Simulation summary

Crystal & System & Method & Remark & Effective coordination number in cation layer 1 from the surface, averaged over both faces & Effective coordination number in cation layer 2 from the surface, averaged over both faces & Effective coordination number in cation layer 3 from the surface, averaged over both faces \\
\hline
free-standing (010) slab of monoclinic (P21/c) HfO$_{2}$ with 6 cation layers & 26 Å² surface cell, 3 H$_{2}$O added to each of the top and bottom faces & r2SCAN+rVV10 & not checked against measurements & 6.8 & 6.8 & 6.8 \\
unsupported (100) nanosheet comprising 6 cationic layers of antipolar Pbca-ZrO$_{2}$ & reference cell for hkl: 10.1 × 5.3 × 5.1 Å, adsorbate loading per face: 2 NH$_{3}$ per 27 Å² & r2SCAN+rVV10 & not checked against measurements & 6.6 & 6.8 & 6.9 \\